Simulation summary

Calculations on Cs₂TeS₂ (Imm2) with r²SCAN+rVV10 yield a formation energy of -1.01 eV/atom. Calculations on Pd₂LuLi (Fm3̄m) with DFT (PBEsol) yield a net magnetic moment of 0.00 μB/atom.